Calculated properties

Crystal & Case & Functional & Remark & Result \\
\hline
monoclinic (P21/c) ZrO2 with Sc on 6.25% of the cation sites and Nb on 6.25% of the cation sites & stress-free, one quasi-random Zr28Sc2Nb2O64 cell & PBEsol & not checked against measurements & calculated band gap (counting any defect levels) 3.08 eV \\
Pca2₁ Hf$_{0.5}$Zr$_{0.5}$O$_2$ with 6.25% Ce on the cation sites & (111) epitaxial film, 0% biaxial strain, alloy modeled by one Hf$_{15}$Zr$_{15}$Ce$_2$O$_{64}$ SQS & HSE06 on r2SCAN+rVV10 geometries & not checked against measurements & calculated band gap (counting any defect levels) 3.99 eV \\
anatase phase of TiO$_2$ & (112) epilayer with -2% biaxial strain, sp. gr. C2/c & DD-PBE0 on r2SCAN+rVV10 geometries & not checked against measurements & calculated band gap 3.47 eV \\
a parallel bilayer of WS2 in AbA BcB stacking & sites lettered from the bottom, anions in capitals & rev-vdW-DF2 with spin-orbit coupling & not checked against measurements & calculated band gap 1.27 eV \\